Computed values

With r²SCAN, we obtain for monoclinic LiTaTeO6 (space group P21) an average volume per atom of 11 A^3/atom. Calculations on triclinic Na3YMn2O6 (space group P-1) with r2SCAN+U+rVV10 yield a net spin moment of 0.0 μB/atom. With r2SCAN+rVV10, we obtain for monoclinic Ba2CuPdO4 (space group C2/m) a net spin moment of 0.0 μB/atom. With r²SCAN, we obtain for rhombohedral KRuO3 (space group R-3) a maximum magnetic moment on an individual atom of 0.52 μ_B and a spontaneous magnetization of 0.16 T. With r²SCAN, we obtain for cubic Li3Y3Sb4 (space group I-43d) an average volume per atom of 23 A^3/atom. With r²SCAN, we obtain for monoclinic Zr5C4O (space group C2/m) an E_f of -1.4 eV atom⁻¹. With HSE, we obtain for Pb2LuNbO6 (space group R3) a net spin moment of 0.0 μB/atom. With r2SCAN+U+rVV10, we obtain for monoclinic Mo(OH)3·H2O (space group Pc) a mass density of 3.38 g cm⁻³ and an energy above the convex hull of competing phases of 27 meV atom⁻¹.